DFT results

| Compound | Symmetry | Case | Method | Remark | Result |
|---|---|---|---|---|---|
| AlSiTe3 | P-31m | p-type transport | r2SCAN+SOC | The undoped crystal's own electrons and holes change the coefficient by 10 μV/K or more up to 10¹⁸ per cm³ at 900 K, and the second set's often at heavier doping and lower temperature too. Those values hang on the gap, and on giving electrons and holes the same relaxation time. r2SCAN usually makes a gap too narrow. HSE06 gives these bands a gap of 1.47 eV | Seebeck coefficient S at T = 300 K and doping concentration 1e+18 cm⁻³ 434 μV/K; Seebeck coefficient S at T = 300 K and doping concentration 1e+19 cm⁻³ 248 μV/K; Seebeck coefficient S at T = 300 K and doping concentration 1e+20 cm⁻³ 136 μV/K; Seebeck coefficient S at T = 300 K and doping concentration 1e+21 cm⁻³ 85 μV/K |
| Ag3Sc3ZrS8 | R-3m | - | DFT (r2SCAN) | - | ε∞ 7.71; ionic dielectric constant 20.5; refractive index 2.78; birefringence δ 0.236; electronic zero-frequency reflectivity R(0) 0.221; electronic dipole polarizability 51.0 Å³ per formula unit |
| Cu2HgGeSe2S2 | C2 | at 300 K | DFT (r2SCAN) | - | phonon thermal conductivity 1.4 W m⁻¹ K⁻¹; phonon thermal conductivity of the isotopically pure crystal 1.4 W m⁻¹ K⁻¹; phonon thermal conductivity κph in grains of size 100 nm 0.88 W m⁻¹ K⁻¹; lattice contribution to the thermal diffusivity 0.80 mm²/s; volumetric heat capacity at constant volume 1.80 MJ/(m³ K); anharmonic phonon linewidth as a percentage of phonon frequency (weighted by heat capacity) 4.2 |
| AuGaSe2 | Cc | - | r2SCAN+rVV10 | - | average second-order on-site IFC of Au atoms 99 N/m; average second-order on-site IFC of Ga atoms 146 N/m; average second-order on-site IFC of Se atoms 147 N/m |
| In2MoSbO8 | Cmmm | at 300 K | r2SCAN+U | - | median speed of the phonons responsible for heat conduction along the easiest heat-flow direction 3.2 km/s; median lifetime of heat-carrying phonons along the direction of highest thermal conductivity 12 ps |
| Mo3B2 | P4/mbm | - | DFT (r2SCAN) | - | single-axis rms displacement u_rms (Mo, 0 K) 0.031 Å; single-axis rms displacement u_rms (B, 0 K) 0.056 Å |
| Ca3In2P4 | Pnnm | - | DFT (r2SCAN) | - | Ca rms displacement from equilibrium along a, ⟨u_a²⟩^(1/2), at 298 K 0.134 Å; rms vibrational amplitude of Ca in the b direction at 298 K 0.098 Å; u_rms of Ca along c at 298 K 0.093 Å; In rms displacement from equilibrium along a, ⟨u_a²⟩^(1/2), at 298 K 0.096 Å; rms vibrational amplitude of In in the b direction at 298 K 0.086 Å; u_rms of In along c at 298 K 0.092 Å |
| ordered Ba0.5Ca0.5O2 | P-1 | CB electrons | HSE06+SOC | - | (PF/τ)_max (300 K) 5.1 ×10¹⁰ W/(m K² s); (PF/τ)_max (600 K) 16 ×10¹⁰ W/(m K² s); (PF/τ)_max (900 K) 31 ×10¹⁰ W/(m K² s) |